In₂Ga₃N₅ (R3m), under biaxial strain of -3.6% in the (0001) plane, other dimensions fixed | GGA-PBEsol | strain energy per atom: 43.45 meV/atom | direction-averaged in-plane stress σip (positive for tension): -15.84 GPa
Sn₃Si (P-4m2), [110] axis strained uniaxially by +0.8% | GFN1-xTB (tight binding) | strain energy per atom: 0.251 meV/atom | uniaxial stress σ (positive in tension): 0.334 GPa
Ge₂Si₃ (Cm), (010) biaxial strain, ε = -3% | GGA-PBEsol (remark: doubtful) | strain energy per atom: 22.97 meV/atom
K₂PtSeS (Pmmm), (001) biaxial strain, ε = -2.4% | GGA-PBE | strain energy per atom: 9.405 meV/atom | direction-averaged in-plane stress σip (positive for tension): -2.433 GPa